Computed values

According to r²SCAN, orthorhombic Cs2NdScTe4 (space group Pmma, #51) has a density of 5.11 g/cm³ and an energy above competing phases of 18 meV/atom.

At the r2SCAN+rVV10 level, the (10-12) surface of KLa2Te3 (space group P-3m1) shows a work function of 3.06 eV.

At the r2SCAN+rVV10 level, tetragonal Ba40ZrBi15O16 (space group I4/mmm, #139) shows a formation energy of -1.84 eV per atom.

At the r²SCAN level, rhombohedral LiV6O7 (space group R-3, #148) shows a volume of 9.5 Å³ per atom.

According to HSE06, orthorhombic Li4MgO3 (space group Imm2, #44) has a calculated band gap of 6.06 eV.

At the a search for hops corrected in HSE06 (with a learned potential, which alone relaxed some or all structures) level, cubic perovskite SrTiO3 (ion: H, by: interstitial, directions: 3) shows a migration barrier for interstitial H in all three directions, by HSE06 of 0.30 eV.

According to r²SCAN, FeCoH (space group P2/m) has a density of 6.61 g/cm³, an energy above competing phases of 142 meV/atom, a cohesive energy of 3.91 eV/atom and a states at Fermi level of 0.33 per eV per atom.

At the r²SCAN level, monoclinic ReIrGa5Si (space group C2/m, #12) shows a formation energy of -0.24 eV per atom.

According to r²SCAN, the (001) surface plane of tetragonal Li2Pd2Cu (space group I4/mmm, #139) has a work function of 2.80 eV.

At the r2SCAN+rVV10 level, cubic Ca2RuH6 (space group Fm-3m, #225) shows a volume of 10.2 Å³ per atom.

According to r2SCAN, with faces that a learned potential relaxed and DFT didn't, Na2La2Mn2AlO10 (space group I4/mmm) (face: (0 0 1)) has a formation energy of a 5 nm particle, from slabs that a learned potential relaxed and DFT didn't of -2.580 eV per atom.

According to r²SCAN, hexagonal Nb12Al4SiC6P (space group P-6, #174) has a density of 6.56 g/cm³, an energy above competing phases of 82 meV/atom, a cohesive energy of 6.66 eV/atom and a states at Fermi level of 0.31 per eV per atom.

At the r²SCAN level, monoclinic Bi2TiO5 (space group Cm, #8) (spin polarisation off) shows a volume of 15.3 Å³ per atom.

According to r2SCAN+rVV10, tetragonal Ta6RhSe2 (space group I4/mmm, #139) has a volume of 18.2 Å³ per atom.

At the HSE06 level, TlIn2Ga2O6(AsO4) (space group R-3) shows a calculated band gap of 2.59 eV.

According to r²SCAN, trigonal Ti9Au2C6Cl4 (space group P-31m, #162) has a volume of 14.2 Å³ per atom.

At the HSE06 level, Mg3ZnO4 (space group I4/mmm) shows a complexity factor of the electrons in HSE06 of 1, an electron mass in HSE06, in the lightest direction of 0.33 mₑ, an electron mass in HSE06, in the heaviest direction of 0.35 mₑ, an assured complexity factor of the electrons in HSE06 of 1, an assured density-of-states mass of the electrons in HSE06 of 0.33 mₑ and a least vertical distance from the electrons' band to the next, near its edge, in HSE06, up to 5 eV of 4.69 eV.

According to r²SCAN, Cu3In2Sn (space group P6/mmm) has a density of 8.05 g/cm³, a cohesive energy of 3.28 eV/atom and a states at Fermi level of 0.319 per eV per atom.

At the the study of adsorption in HSE06 (starting from r2SCAN's structures) level, the (010) surface plane of monoclinic Li9Ti20N30 (space group C2/m, #12) shows an adsorption energy of Cl by HSE06 of -2.94 eV.

According to QSGW with the vertex, tetragonal Ba4Bi2Se (space group I-42d, #122) has a band gap by QSGW with the vertex of 1.70 eV and a least direct gap by QSGW with the vertex of 1.70 eV.

At the PBEsol level, triclinic Ir6Pt2B8IBr2 (space group P-1, #2) shows a bulk modulus of 45 GPa.

At the r2SCAN+rVV10 level, LiAlTeSe (space group Pna21) shows a net magnetic moment of 0.00 μB per atom.

According to r2SCAN+D4, trigonal Li2UN2 (space group P-3m1, #164) has a shear modulus of 77 GPa and a Young's modulus of 193 GPa.

According to r2SCAN+U, orthorhombic Ti6CCl14 (space group Cmce, #64) has a bulk modulus of 16 GPa.